Simulation summary

When step-free, uncovered RuAl(110) surface (CsCl prototype) (1×1 surface unit cell) is calculated with PBEsol + Boltzmann transport (remark: the same calculation in r2SCAN missed its lab check on pure metals), the diffusivity of surface scattering, 1 - p (0 if perfectly specular) is 0.419, the current-direction-averaged slope of film resistivity versus inverse thickness per surface, thick-film limit is 4.56 μΩ cm nm, the excess resistivity × film thickness per surface, thick-film limit, for current flow along [001] is 0.56 μΩ cm nm, the excess resistivity × film thickness per surface, thick-film limit, for current flow along [1-10] is 8.55 μΩ cm nm, the drift-momentum loss fraction 1 − p on electron scattering, as calculated before relaxation (specular = 0) is 0.424 and the (ρ − ρ_bulk)·d per surface of a thick film in the fully diffuse limit is 10.87 μΩ cm nm.

When hcp Ru (0001) facet carrying one C adatom per cell (101 Å² surface supercell) is calculated with PBEsol + Boltzmann transport (remark: the same calculation in r2SCAN missed its lab check), the diffusivity of surface scattering, 1 - p (0 if perfectly specular) is 0.413, the slope of film resistivity versus inverse thickness per surface, thick-film limit is 2.97 μΩ cm nm, the cross section for diffuse scattering per defect is 38.4 Å² and the excess ρ·t over the clean surface for a normalized defect density of 1 nm⁻² is 2.76 μΩ cm nm.

When face-centered cubic Cu(110) with one adsorbed F atom in each surface cell (108 Å² surface supercell) is calculated with r²SCAN + Boltzmann transport (remark: this method missed its lab check), the diffusivity of surface scattering, 1 - p (0 if perfectly specular) is 0.191, the current-direction-averaged slope of film resistivity versus inverse thickness per surface, thick-film limit is 2.51 μΩ cm nm, the excess resistivity × film thickness per surface, thick-film limit, for current flow along [1-10] is 1.75 μΩ cm nm, the excess resistivity × film thickness per surface, thick-film limit, for current flow along [001] is 3.27 μΩ cm nm, the cross section for diffuse scattering per defect is 8.8 Å² and the excess ρ·t over the clean surface for a normalized defect density of 1 nm⁻² is 1.16 μΩ cm nm.

We ran PBEsol + Boltzmann transport on S adatom on bcc Mo(211), one per surface cell (146 Å² surface supercell) (remark: the same calculation in r2SCAN missed its lab check) and found that its diffusivity of surface scattering, 1 - p (0 if perfectly specular) is 0.568, its current-direction-averaged slope of film resistivity versus inverse thickness per surface, thick-film limit is 6.33 μΩ cm nm, its excess resistivity × film thickness per surface, thick-film limit, for current flow along [1-1-1] is 5.49 μΩ cm nm, its excess resistivity × film thickness per surface, thick-film limit, for current flow along [01-1] is 7.16 μΩ cm nm, its cross section for diffuse scattering per defect is 20.6 Å² and its excess ρ·t over the clean surface for a normalized defect density of 1 nm⁻² is 2.29 μΩ cm nm.

When fcc Ir(111) with 12.7 × 10¹⁴ O atoms/cm², randomly deposited and annealed (configurational average (2 samples), supercell area A = 102 Å²) is calculated with PBEsol + Boltzmann transport (remark: the same calculation in r2SCAN missed its lab check; some of the deposited atoms didn't stay), the diffusivity of surface scattering, 1 - p (0 if perfectly specular) is 0.907 and the slope of film resistivity versus inverse thickness per surface, thick-film limit is 5.33 μΩ cm nm.

When H adatom on bcc W(110), one per surface cell (114 Å² surface supercell) is calculated with PBEsol+SOC + Boltzmann transport (remark: the same calculation in r2SCAN missed its lab check), the diffusivity of surface scattering, 1 - p (0 if perfectly specular) is 0.123, the current-direction-averaged slope of film resistivity versus inverse thickness per surface, thick-film limit is 1.94 μΩ cm nm, the excess resistivity × film thickness per surface, thick-film limit, for current flow along [001] is 1.55 μΩ cm nm, the excess resistivity × film thickness per surface, thick-film limit, for current flow along [1-10] is 2.33 μΩ cm nm, the cross section for diffuse scattering per defect is 6.3 Å² and the excess ρ·t over the clean surface for a normalized defect density of 1 nm⁻² is 1.00 μΩ cm nm.

When C54 TiSi2(001) roughened by a compact island of about half a monolayer of its own atoms (157 Å² surface cell, with a the shortest axis and c the longest) is calculated with PBEsol + Boltzmann transport (remark: the same calculation in r2SCAN missed its lab check on pure metals; the bare face reconstructs in this cell), the diffusivity of surface scattering, 1 - p (0 if perfectly specular) is 0.751, the current-direction-averaged slope of film resistivity versus inverse thickness per surface, thick-film limit is 12.40 μΩ cm nm, the excess resistivity × film thickness per surface, thick-film limit, for current flow along [100] is 13.42 μΩ cm nm and the excess resistivity × film thickness per surface, thick-film limit, for current flow along [010] is 11.36 μΩ cm nm.

When fcc rhodium (110) with a clean, smooth surface (1×1 surface unit cell) is calculated with LAK + Boltzmann transport (remark: the same calculation in r2SCAN missed its lab check), the diffusivity of surface scattering, 1 - p (0 if perfectly specular) is 0.536, the current-direction-averaged slope of film resistivity versus inverse thickness per surface, thick-film limit is 3.19 μΩ cm nm, the excess resistivity × film thickness per surface, thick-film limit, for current flow along [1-10] is 2.54 μΩ cm nm, the excess resistivity × film thickness per surface, thick-film limit, for current flow along [001] is 3.84 μΩ cm nm, the drift-momentum loss fraction 1 − p on electron scattering, as calculated before relaxation (specular = 0) is 0.621 and the (ρ − ρ_bulk)·d per surface of a thick film in the fully diffuse limit is 5.95 μΩ cm nm.

We ran PBEsol + Boltzmann transport on CsCl-type IrAl(110) + 1 adsorbed H atom per cell (101 Å² surface supercell) (remark: the same calculation in r2SCAN missed its lab check on pure metals; a wider cell would probably scatter more) and found that its diffusivity of surface scattering, 1 - p (0 if perfectly specular) is 0.299, its current-direction-averaged slope of film resistivity versus inverse thickness per surface, thick-film limit is 12.20 μΩ cm nm, its excess resistivity × film thickness per surface, thick-film limit, for current flow along [001] is 6.13 μΩ cm nm, its excess resistivity × film thickness per surface, thick-film limit, for current flow along [1-10] is 18.08 μΩ cm nm, its cross section for diffuse scattering per defect is 6.7 Å² and its excess ρ·t over the clean surface for a normalized defect density of 1 nm⁻² is 2.74 μΩ cm nm.

When D513 Cu2Al3(11-20) with one adsorbed C atom per cell (142 Å² surface cell) is calculated with r²SCAN + Boltzmann transport (remark: this method missed its lab check on pure metals; a wider cell would probably scatter more), the diffusivity of surface scattering, 1 - p (0 if perfectly specular) is 0.673, the current-direction-averaged slope of film resistivity versus inverse thickness per surface, thick-film limit is 19.11 μΩ cm nm, the excess resistivity × film thickness per surface, thick-film limit, for current flow along [0001] is 22.93 μΩ cm nm, the excess resistivity × film thickness per surface, thick-film limit, for current flow along [1-100] is 15.28 μΩ cm nm, the cross section for diffuse scattering per defect is 52.1 Å² and the excess ρ·t over the clean surface for a normalized defect density of 1 nm⁻² is 14.80 μΩ cm nm.

We ran PBEsol + Boltzmann transport on Al-terminated θ-CuAl2(001) roughened by a half-monolayer strip of its own atoms between two straight steps (steps about 12.0 Å apart, 144 Å² surface cell) (remark: the same calculation in r2SCAN missed its lab check on pure metals) and found that its diffusivity of surface scattering, 1 - p (0 if perfectly specular) is 0.668, its current-direction-averaged slope of film resistivity versus inverse thickness per surface, thick-film limit is 12.67 μΩ cm nm, its excess resistivity–thickness product per surface in the thick-film limit, with current along the [010] step edges is 10.40 μΩ cm nm and its product of film thickness and extra resistivity from each surface of a thick film, in the [100] direction across the step edges is 14.83 μΩ cm nm.